DFT results

We ran DFT-r2SCAN on a (107)-oriented As4Cu4La3O2 surface (#139) and found that its electron work function is 4.00 eV.

When AgGaMg2S4 (#31) is calculated with r2SCAN+rVV10, the bulk modulus is 65 GPa.

We ran Boltzmann equation in r2SCAN on pyrochlore La2O7Sn2 and found that its r2SCAN BTE coherent share of κ_lat at 300 K is 6.00 %, its lattice thermal conductivity anisotropy ratio κ_max/κ_min at 300 K (BTE, r2SCAN) is 1.00, its lowest directional κ_L at 300 K (r2SCAN, phonon BTE) is 7.32 W/m·K, its ⟨Γ/ω⟩ (phonon BTE, r2SCAN, 300 K) is 2.10 %, its Tr(κ_L)/3 at 300 K from DFT (r2SCAN) and the Boltzmann transport equation is 7.32 W/m·K and its average lattice thermal conductivity at 300 K for a grain size of 20 nm (r2SCAN) is 2.36 W/m·K.

We ran r2SCAN+rVV10 on Bi2La4Sn (#122) and found that its G is 27 GPa and its tensile modulus is 69 GPa.